DFT results

the F-decorated V_O near the interface between amorphous HfO2 and monolayer WS2 (1.1 Å from interface 1 on the amorphous HfO2 side) was studied in HSE06+D3(BJ) (remark: one site in one model; shallow levels aren't counted), where its stable charge state across the band gap of monolayer WS2 equals 1 e.